DFT results

compound	space group	system	functional	result
intermetallic Pd₃Cu₃Zn₂Al₄ (11-20) surface	P-3m1, trigonal	slab: large	the study of adsorption in BEEF-vdW (on RPBE's structures)	BEEF-vdW error estimate for E_ads(H) 0.07 eV; BEEF-vdW ensemble spread in ΔE_ads(CO) 0.11 eV; σ_BEEF-vdW(ΔE_ads(H) − ΔE_ads(CO)) 0.11 eV
orthorhombic TiNiSi (101) surface	Pnma, orthorhombic	slab: large	the study of adsorption in BEEF-vdW (on RPBE's structures)	BEEF-vdW error estimate for E_ads(H) 0.06 eV
Ti₅C₄O₂ (0001) surface	P-3m1, trigonal	-	the study of adsorption in BEEF-vdW (on RPBE's structures)	BEEF-vdW error estimate for E_ads(H) 0.17 eV
CaAgTlIn	Pmma	(001) surface	the study of adsorption in BEEF-vdW (on RPBE's structures)	BEEF-vdW error estimate for E_ads(H) 0.07 eV; BEEF-vdW ensemble spread in ΔE_ads(CO) 0.17 eV; σ_BEEF-vdW(ΔE_ads(H) − ΔE_ads(CO)) 0.12 eV
intermetallic ScAu₂Ga (001) surface	Amm2, orthorhombic	slab: large	the study of adsorption in BEEF-vdW (on RPBE's structures)	BEEF-vdW error estimate for E_ads(H) 0.13 eV; BEEF-vdW error estimate for E_ads(S) 0.21 eV; BEEF-vdW error estimate for the adsorption energy of hydrogen relative to that of sulfur 0.25 eV
Sc₁₀Zr₅Ru₁₀Ag₉Si (001) surface	I4, tetragonal	slab: large	the study of adsorption in BEEF-vdW (on RPBE's structures)	BEEF-vdW error estimate for E_ads(H) 0.09 eV; BEEF-vdW ensemble spread in ΔE_ads(CO) 0.16 eV; σ_BEEF-vdW(ΔE_ads(H) − ΔE_ads(CO)) 0.10 eV
Mg₂Ti₄N₃ (magnesium titanium nitride)	R-3m, rhombohedral	(0001)-oriented surface, slab: large	the study of adsorption in BEEF-vdW (on RPBE's structures)	BEEF-vdW error estimate for E_ads(H) 0.15 eV
NaCu4Zn5Sn2	P4/mbm	(001) surface, slab: large	the study of adsorption in BEEF-vdW (on RPBE's structures)	BEEF-vdW error estimate for E_ads(H) 0.16 eV
Hf₅ZrS₈ (hafnium zirconium sulfide)	Pm, monoclinic	(101)-oriented surface	the study of adsorption in BEEF-vdW (on RPBE's structures)	BEEF-vdW error estimate for E_ads(H) 0.13 eV
Zr₂₈Ti₈In₈Pb₅SnC₂₀Bi₆Te (001) surface	Cm, monoclinic	-	the study of adsorption in BEEF-vdW (on RPBE's structures)	BEEF-vdW error estimate for E_ads(H) 0.12 eV; BEEF-vdW ensemble spread in ΔE_ads(OH) 0.20 eV
Ti₃Ge₂Si (230) surface	Pnma, orthorhombic	slab: large	the study of adsorption in BEEF-vdW (on RPBE's structures)	BEEF-vdW error estimate for E_ads(H) 0.07 eV; BEEF-vdW error estimate for E_ads(N) 0.24 eV; BEEF-vdW error estimate for the adsorption energy of hydrogen relative to that of nitrogen 0.22 eV
intermetallic Co₃Ga₇ (111) surface	Im-3m, cubic	-	the study of adsorption in BEEF-vdW (on RPBE's structures)	BEEF-vdW error estimate for E_ads(H) 0.09 eV; BEEF-vdW error estimate for E_ads(S) 0.12 eV; BEEF-vdW error estimate for the adsorption energy of hydrogen relative to that of sulfur 0.17 eV
intermetallic Mn₄FeGa (001) surface	C2/m, monoclinic	-	the study of adsorption in BEEF-vdW (on RPBE's structures)	BEEF-vdW error estimate for E_ads(H) 0.07 eV; BEEF-vdW error estimate for E_ads(N) 0.29 eV; BEEF-vdW error estimate for the adsorption energy of hydrogen relative to that of nitrogen 0.24 eV
Pd₆InSnB (palladium indium tin boride)	F-43m, cubic	(111)-oriented surface, slab: large	the study of adsorption in BEEF-vdW (on RPBE's structures)	BEEF-vdW error estimate for E_ads(H) 0.12 eV; BEEF-vdW error estimate for E_ads(S) 0.26 eV; BEEF-vdW error estimate for the adsorption energy of hydrogen relative to that of sulfur 0.18 eV
Pt₄Sn₃Sb (platinum tin antimonide)	P6₃/mmc, hexagonal	(10-10)-oriented surface, slab: large	the study of adsorption in BEEF-vdW (on RPBE's structures)	BEEF-vdW error estimate for E_ads(H) 0.11 eV; BEEF-vdW ensemble spread in ΔE_ads(CO) 0.15 eV; σ_BEEF-vdW(ΔE_ads(H) − ΔE_ads(CO)) 0.09 eV
intermetallic NaCu₄Cd₂Ga₅ (100) surface	P4/mbm, tetragonal	slab: large	the study of adsorption in BEEF-vdW (on RPBE's structures)	BEEF-vdW error estimate for E_ads(H) 0.07 eV
intermetallic Mg₂Cu (211) surface	I4/mcm, tetragonal	slab: large	the study of adsorption in BEEF-vdW (on RPBE's structures)	BEEF-vdW error estimate for E_ads(H) 0.07 eV
Zr3TiC2N2	R-3m	(01-18) surface, slab: large	the study of adsorption in BEEF-vdW (on RPBE's structures)	BEEF-vdW error estimate for E_ads(H) 0.09 eV; BEEF-vdW error estimate for E_ads(N) 0.16 eV; BEEF-vdW error estimate for the adsorption energy of hydrogen relative to that of nitrogen 0.11 eV
Pd₅B₂ (palladium boride)	C2/c, monoclinic	(100)-oriented surface, slab: large	the study of adsorption in BEEF-vdW (on RPBE's structures)	BEEF-vdW error estimate for E_ads(H) 0.12 eV; BEEF-vdW error estimate for E_ads(S) 0.13 eV; BEEF-vdW error estimate for the adsorption energy of hydrogen relative to that of sulfur 0.15 eV
rock-salt ThN	Fm-3m	(100) surface, slab: large	the study of adsorption in BEEF-vdW (on RPBE's structures)	BEEF-vdW error estimate for E_ads(H) 0.16 eV
PtTe	R-3m	(0001) surface, slab: large	the study of adsorption in BEEF-vdW (on RPBE's structures)	BEEF-vdW error estimate for E_ads(H) 0.14 eV; BEEF-vdW ensemble spread in ΔE_ads(OOH) 0.31 eV; σ_BEEF-vdW(ΔE_ads(H) − ΔE_ads(OOH)) 0.19 eV
NbSiAs (001) surface	P4/nmm, tetragonal	slab: large	the study of adsorption in BEEF-vdW (on RPBE's structures)	BEEF-vdW error estimate for E_ads(H) 0.08 eV; BEEF-vdW ensemble spread in ΔE_ads(OH) 0.14 eV; σ_BEEF-vdW(ΔE_ads(H) − ΔE_ads(OH)) 0.07 eV
spinel Ni₃S₄ (100) surface	-	slab: large	the study of adsorption in BEEF-vdW (on RPBE's structures)	BEEF-vdW error estimate for E_ads(H) 0.08 eV
Sr₃Ir₈Ge₇Si (001) surface	Amm2, orthorhombic	-	the study of adsorption in BEEF-vdW (on RPBE's structures)	BEEF-vdW error estimate for E_ads(H) 0.14 eV; BEEF-vdW ensemble spread in ΔE_ads(CO) 0.18 eV; σ_BEEF-vdW(ΔE_ads(H) − ΔE_ads(CO)) 0.15 eV